First-principles data

| crystal | case | theory | remark | core-level C 1s binding-energy shift (relative to C bonded to 3 C and Hf in gaseous Hf(MeCp)2Me(OMe)) [eV] | initial-state part of the C 1s shift (relative to C bonded to 3 C and Hf in gaseous Hf(MeCp)2Me(OMe)) [eV] | final-state (screening) part of the C 1s shift (relative to C bonded to 3 C and Hf in gaseous Hf(MeCp)2Me(OMe)) [eV] |
|---|---|---|---|---|---|---|
| OH-terminated α-cristobalite SiO2(101) bearing 4.9 single Si–OH groups per square nanometer | C atom (in C7H11HfO2; bonded to 3 C and Hf) of the adsorbed product of the step O-Hf(MeCp)2(OMe)* + H2O → O-Hf(MeCp)(OH)(OMe)* + MeCpH (earlier: Hf(MeCp)2Me(OMe) binds at O-H and loses Me as CH4), coverage 0.61 per nm² | r2SCAN ΔSCF on r2SCAN+rVV10 geometries | not checked against measurements; the product may have lower forms | 0.68 | 1.04 | -0.36 |